Compound & Space group & System & Functional & Result \\
\hline
SrAuSbTe3 & P21/m & - & HSE12 & theoretical band gap 0.93 eV \\
KMnTe2 & I-4m2 & (100) surface, 6.4 Å film & DFT-PBEsol & surface energy 0.45 J/m² \\
(111) vacancy-ordered double perovskite potassium hexachlorotitanate surface & - & 22.5 Å thick & r²SCAN+rVV10 & surface energy 0.16 J/m² \\
PdSnSe3 & No. 11 & - & LDA (VWN) & density of states within about 0.2 eV of the Fermi level 0.390 states/eV per atom \\
thortveitite (scandium disilicate) & No. 12 & Zn incorporated on the Si sublattice (Zn_Si), on 1 of 8 sublattice sites & BEEF-vdW & net spin moment of the cell 2 μB; largest spin moment on one atom 0.605 μB \\
magnesium orthosilicate (Mg2SiO4) & No. 227 & Mo incorporated on the Si sublattice (Mo_Si), on 1 of 8 sublattice sites & DD-r²SCANH & theoretical gap between filled and empty levels 5.835 eV; net spin moment of the cell 2 μB; largest spin moment on one atom 1.211 μB \\
SnAsTe3 & - & sheet & HISS & work function 5.11 eV \\
(110) Hf3CuC surface & No. 63 & 9.5 Å thick & hybrid DFT (HSE06) & work function 3.18 eV \\